Ga2ScAlO6 (R3), R3 order with 88% unlike pairs
functional: SevenNet-0 (machine-learned potential)
E − E(R3 order, 75% unlike pairs): 2.368 meV/atom